Calculated properties

Formula & Symmetry & Functional & Result \\
\hline
BiAlHf2Ti4O16 & P2/c & G0W0 from r²SCAN & calculated band gap by G0W0 3.42 eV \\
Se4N4 & C2/c & r²SCAN+rVV10 & shear modulus 8 GPa; Young's modulus 20 GPa \\
HfI$_6$Li$_2$(0001) surface & R$\bar{3}$ & r²SCAN+rVV10 & semilocal ionisation energy 6.28 eV; semilocal electron affinity 3.98 eV \\
CsH$_2$RbSSe & P2$_1$ & r²SCAN+rVV10 & density 3.19 g/cm³; cohesive energy 2.89 eV/atom \\